SnGeSb4Te8 (space group P2/m), sheet, 2 layers / optB86b-vdW / electron affinity (EA) 4.40 eV
PbO (space group Pmn21, orthorhombic), sheet, thickness of 4 layers / PBE+D3(BJ) / electron affinity (EA) 2.71 eV